| formula | symmetry | theory | result |
|---|---|---|---|
| KPbRhO4 | #74 | r2SCAN | c-axis hole effective mass 1.4 mₑ; hole eff. mass (b direction) 2.3 mₑ; mh* (∥ a) 5.1 mₑ |
| BaErCuSe3 | #63 | r²SCAN+rVV10 | mh* (∥ a) 0.37 mₑ; c-axis hole effective mass 1.1 mₑ; hole eff. mass (b direction) 1.4 mₑ |
| Mn2SnF6 | #12 | r²SCAN+U | c-axis hole effective mass 1.5 mₑ; hole eff. mass (b direction) 3.1 mₑ; hole effective mass perpendicular to the bc plane 16 mₑ |
| RbAgGa2Br8 | #147 | r²SCAN+rVV10 | effective hole mass parallel to the ab plane 3.9 mₑ; c-axis hole effective mass 4.0 mₑ |